Computed values

compound & system & method & remark & result \\
\hline
amorphous Ta2O5 with 4.7×10¹⁴ OH/cm² & reaction O-H* + hexyne → O-(hexyne·H)* (hexyne = 3-hexyne), 1.27 nm² supercell, gas pressure 10 Pa & transition-state theory on rev-vdW-DF2//r2SCAN+rVV10 & this method missed its lab check on sticking probabilities; a lower path may exist; one patch of a glass that a learned potential made; the saddle may be that of another motion; the slab has a lower form & log10 of the net rate per site in s⁻¹, ignoring competing reactions (150 °C) -8.3; log10 of the net rate per site in s⁻¹, ignoring competing reactions (250 °C) -7.0; log10 of the net rate per site in s⁻¹, ignoring competing reactions (350 °C) -6.1; log10 of the net rate per site in s⁻¹, ignoring competing reactions (450 °C) -5.4 \\
amorphous Si3N4 with 4.3×10¹⁴ cm⁻² NH2 and 4.3×10¹⁴ cm⁻² NH & reaction Mo(MeCp)(CO)2(NO) → Mo(MeCp)(CO)(NO)* + CO (Mo(MeCp)(CO)2(NO) = dicarbonyl(methylcyclopentadienyl)(nitrosyl)molybdenum) at a full inhibitor layer of acetylacetone (enol) (bound by Hacac + NH2* → C5H7O2* + NH3; 3.4 per nm²), 1.16 nm² supercell, gas pressure 10 Pa & transition-state theory on HSE06-D3(BJ)//r2SCAN+rVV10 & not checked against measurements; from a constrained structure, not a true saddle; its edge-sharing tetrahedra may be unusually reactive; one patch of a glass that a learned potential made; the final products' energy is unknown; the slab has a lower form; with estimated vibrations & log10 of the net rate per site in s⁻¹, ignoring competing reactions (150 °C) -52.5; log10 of the net rate per site in s⁻¹, ignoring competing reactions (250 °C) -42.8; log10 of the net rate per site in s⁻¹, ignoring competing reactions (350 °C) -36.2 \\
amorphous Al2O3 with 7.2 OH per nm² & reaction [C6H6N]* + Mo(MeCp)(CO)2(NO) → [C6H6N]Mo(MeCp)(CO)(NO)* + CO (Mo(MeCp)(CO)2(NO) = dicarbonyl(methylcyclopentadienyl)(nitrosyl)molybdenum) at a full inhibitor layer of aniline (bound by aniline + OH* → C6H6N* + H2O; 4.5 per nm²), 1.11 nm² cell, gas at 10 Pa & transition-state theory on r2SCAN+rVV10 & not checked against measurements; from a constrained structure, not a true saddle; one patch of a glass that a learned potential made; the final products' energy is unknown; the slab has a lower form; with estimated vibrations & log10 of the net rate per site in s⁻¹, ignoring competing reactions (150 °C) -53.3; log10 of the net rate per site in s⁻¹, ignoring competing reactions (250 °C) -43.7; log10 of the net rate per site in s⁻¹, ignoring competing reactions (350 °C) -37.1 \\
α-cristobalite SiO2(101) with 4.9 OCH3 per nm² & reaction OMe* + BuSH → SBu* + MeOH (BuSH = butanethiol), 1.63 nm² cell, gas at 10 Pa & transition-state theory on rev-vdW-DF2//r2SCAN+rVV10 & this method missed its lab check on sticking probabilities & log10 of the net rate per site in s⁻¹, ignoring competing reactions (150 °C) -20.6; log10 of the net rate per site in s⁻¹, ignoring competing reactions (250 °C) -17.0; log10 of the net rate per site in s⁻¹, ignoring competing reactions (350 °C) -14.5; log10 of the net rate per site in s⁻¹, ignoring competing reactions (450 °C) -12.7 \\
bare TiN(100) & reaction [C4H9S]* + W(CO)6 → [C4H9S]W(CO)5* + CO at a full inhibitor layer of butanethiol (bound by BuSH → C4H9S* + ½ H2; 5.6 per nm²), less one molecule per cell,, 1.78 nm² cell, gas at 10 Pa & transition-state theory on rev-vdW-DF2//r2SCAN+rVV10 & not checked against measurements; a higher saddle may lie on the way; a structure isn't fully relaxed; an unconfirmed saddle; other bonds change too; the reference layer relaxed to a lower form; the separated products may be too high; with estimated vibrations & log10 of the net rate per site in s⁻¹, ignoring competing reactions (150 °C) -36.2; log10 of the net rate per site in s⁻¹, ignoring competing reactions (250 °C) -29.6; log10 of the net rate per site in s⁻¹, ignoring competing reactions (350 °C) -25.2 \\
amorphous HfO2 with 6.7×10¹⁴ OH/cm² & reaction O-H* + Hf(MeCp)2Me(OMe) → O-Hf(MeCp)2(OMe)* + CH4 (Hf(MeCp)2Me(OMe) = methoxo(methyl)bis(methylcyclopentadienyl)hafnium) at a full inhibitor layer of aniline (bound by aniline + OH* → C6H6N* + H2O; 4.2 per nm²), less one molecule per cell,, 1.19 nm² supercell, gas pressure 10 Pa & transition-state theory on ωB97M-V//r2SCAN+rVV10 & not checked against measurements; a surface atom is drawn up, over an unknown barrier; an unconfirmed saddle; one patch of a glass that a learned potential made; with estimated vibrations & log10 of the net rate per site in s⁻¹, ignoring competing reactions (150 °C) -22.7; log10 of the net rate per site in s⁻¹, ignoring competing reactions (250 °C) -19.2; log10 of the net rate per site in s⁻¹, ignoring competing reactions (350 °C) -16.9 \\
clean Ru(0001) surface & reaction Ta(NMe2)5 → C10H29N5Ta* + H* (by C-H scission; Ta(NMe2)5 = pentakis(dimethylamido)tantalum) at a full inhibitor layer of bis(dimethylamino)dimethylsilane (bound by SiMe2(NMe2)2 → SiC6H17N2* + ½ H2; 1.9 per nm²), less one molecule per cell,, 1.57 nm² supercell, gas pressure 10 Pa & transition-state theory on optB88-vdW//r2SCAN+rVV10 & not checked against measurements; assumes that the H is carried off; with estimated vibrations & log10 of the net rate per site in s⁻¹, ignoring competing reactions (150 °C) 4.0; log10 of the net rate per site in s⁻¹, ignoring competing reactions (250 °C) 2.7; log10 of the net rate per site in s⁻¹, ignoring competing reactions (350 °C) 1.3 \\
amorphous Si2N2O surface model with NH2, OH and NH groups at respective areal densities of 1.7, 3.4 and 3.4 nm⁻² & reaction Ru(tmm)(CO)3 → Ru(tmm)(CO)2* + CO (Ru(tmm)(CO)3 = tricarbonyl(trimethylenemethane)ruthenium) at a full inhibitor layer of (dimethylamino)trimethylsilane (bound by SiMe3(NMe2) + H* → SiC3H9* + C2H7N; 2.5 per nm²), 1.18 nm² supercell, gas pressure 10 Pa & transition-state theory on ωB97M-V//r2SCAN+rVV10 & not checked against measurements; a spectator ligand has slipped on or left its metal; from a constrained structure, not a true saddle; its edge-sharing tetrahedra may be unusually reactive; one patch of a glass that a learned potential made; the slab has a lower form; with estimated vibrations & log10 of the net rate per site in s⁻¹, ignoring competing reactions (150 °C) -25.2; log10 of the net rate per site in s⁻¹, ignoring competing reactions (250 °C) -20.4; log10 of the net rate per site in s⁻¹, ignoring competing reactions (350 °C) -17.1 \\
clean W(110) surface & reaction C2H5O* + H2 → EtOH + H* at a full inhibitor layer of ethanol (bound by EtOH → C2H5O* + ½ H2; 6.7 per nm²), 1.48 nm² supercell, gas pressure 10 Pa & transition-state theory on r2SCAN+rVV10 & this method missed its lab check on layers' densities and losses; a barrierless path may exist; the loss may only thin the layer; the saddle may be that of another motion & log10 of the net rate per site in s⁻¹, ignoring competing reactions (150 °C) -7.4; log10 of the net rate per site in s⁻¹, ignoring competing reactions (250 °C) -3.5; log10 of the net rate per site in s⁻¹, ignoring competing reactions (350 °C) -0.9; log10 of the net rate per site in s⁻¹, ignoring competing reactions (450 °C) 0.2 \\
bare Cu(111) & reaction CoCp2 → C10H9Co* + H* (by C-H scission; CoCp2 = bis(cyclopentadienyl)cobalt) at a full inhibitor layer of butanethiol (bound by BuSH → C4H9S* + ½ H2; 6.1 per nm²), less one molecule per cell,, 1.48 nm² cell, gas at 10 Pa & transition-state theory on optB88-vdW//r2SCAN+rVV10 & not checked against measurements; assumes that the H is carried off; with estimated vibrations & log10 of the net rate per site in s⁻¹, ignoring competing reactions (150 °C) -20.5; log10 of the net rate per site in s⁻¹, ignoring competing reactions (250 °C) -16.9; log10 of the net rate per site in s⁻¹, ignoring competing reactions (350 °C) -14.3 \\
hydroxylated wz-ZnO(0001) slab with a bridging OH surface density of 5.6 nm⁻² & reaction Hf(NMe2)4 → Hf(NMe2)3* + NMe2* (with further changes of bonds; Hf(NMe2)4 = tetrakis(dimethylamido)hafnium), 1.08 nm² supercell, gas pressure 10 Pa & transition-state theory on HSE06-D3(BJ)//r2SCAN+rVV10 & r2SCAN+rVV10 missed its lab check on sticking probabilities; crowded by its periodic images; includes a rearrangement of the surface; other bonds change too; the polar slab has an unscreened field; the saddle may be that of another motion; with estimated vibrations & log10 of the net rate per site in s⁻¹, ignoring competing reactions (150 °C) 4.1; log10 of the net rate per site in s⁻¹, ignoring competing reactions (250 °C) 4.1; log10 of the net rate per site in s⁻¹, ignoring competing reactions (350 °C) 4.0; log10 of the net rate per site in s⁻¹, ignoring competing reactions (450 °C) 4.0 \\
amorphous MoO3, OH coverage 4.1 nm⁻² (native MoOx model) & reaction O-H* + Ru(tmm)(CO)3 → O-Ru(CO)3(tmm·H)* (Ru(tmm)(CO)3 = tricarbonyl(trimethylenemethane)ruthenium) at a full inhibitor layer of acetic acid (bound by AcOH + OH* → C2H3O2* + H2O; 4.1 per nm²), less one molecule per cell,, 1.46 nm² supercell, gas pressure 10 Pa & transition-state theory on optB88-vdW//r2SCAN+rVV10 & not checked against measurements; a structure isn't fully relaxed; from a constrained structure, not a true saddle; one patch of a glass that a learned potential made; the product can fall back, so it assumes a further step that takes 1 s; the reference layer relaxed to a lower form; with estimated vibrations & log10 of the net rate per site in s⁻¹, ignoring competing reactions (150 °C) -5.0; log10 of the net rate per site in s⁻¹, ignoring competing reactions (250 °C) -6.5; log10 of the net rate per site in s⁻¹, ignoring competing reactions (350 °C) -7.6 \\